Calculated properties

Q: What does r2SCAN + SOC give for n-type carriers in CuNbF$_6$ (Fm$\bar{3}$m, #225) (remark: The undoped crystal's own electrons and holes change the coefficient by 10 μV/K or more up to 10²⁰ per cm³ at 600 K and up to 10²¹ at 900 K, and the second set's often at heavier doping and lower temperature too. Those values, of which some even have their sign reversed, hang on the gap, and on giving electrons and holes the same relaxation time. r2SCAN usually makes a gap too narrow. HSE06 gives these bands a gap of 1.89 eV; The electrons are so heavy that they may hop rather than move in bands, which the calculation assumes)?
A: The Seebeck coefficient at 300 K (doping 1e+18 per cm³) is -819 μV/K, the Seebeck coefficient at 300 K (doping 1e+19 per cm³) is -621 μV/K, the Seebeck coefficient at 300 K (doping 1e+20 per cm³) is -423 μV/K and the Seebeck coefficient at 300 K (doping 1e+21 per cm³) is -228 μV/K.